| Compound | Space group | System | Theory | Remark | Result |
|---|---|---|---|---|---|
| 9R-barium ruthenium trioxide | - | Ca(Ba) defect (site 2 of 2), substitution level 1/6 | DFT (PBEsol) | - | substitutional energy 0.8 eV |
| Ag9ZnIn2 | P4/mmm, tetragonal | neutral Ag(i) defect, calculated in a cell of 24 atoms | HSE03 | - | near-Fermi-level density of states (DOS, window half-width ≈ 0.4 eV) 0.248 states/eV per atom |
| MgRh2PtB | P4/mmm, tetragonal | - | r2SCAN+SOC | - | near-Fermi-level density of states (DOS, window half-width ≈ 0.4 eV) 0.604 states/eV per atom |
| BaCaGa | P4/nmm, tetragonal | - | MACE-MPA-0 (machine-learned potential) | - | shear modulus (VRH average) 10.49 GPa; Young's modulus E in the Hill approximation 27.09 GPa; single-crystal elastic constant C11 34.96 GPa; single-crystal elastic constant C12 10.24 GPa; single-crystal elastic constant C13 16.71 GPa; single-crystal elastic constant C33 39.86 GPa |
| MgZrRh | Pnma, orthorhombic | Pd(Rh) defect, substitution level 1/8 | optB88-vdW | doubtful: it includes the strain energy of another functional's geometry | substitutional energy 0.1 eV |
| Fe5Al8 | I-43m, cubic | - | PBEsol+DMFT | - | largest lasting magnetic moment of any d shell in the paramagnetic regime 1.301 μ_B; largest instantaneous d-shell moment m_inst 2.049 μ_B |
| FeVO4 | Imma | neutral V vacancy, 24-atom cell, from the pure elements | DFT (PBEsol) | doubtful | formation enthalpy 7.9 eV |
| barium zinc diphosphate | P-1, triclinic | Hg(Zn) defect, substitution level 1/4 | hybrid DFT (HSE06) | - | unit-cell parameter a 5.430 Å; length of lattice vector b 7.453 Å; lattice parameter c 7.611 Å; mean dopant-site bond length (CN = 5) 2.309 Å; relative change in volume per atom 1.340 % |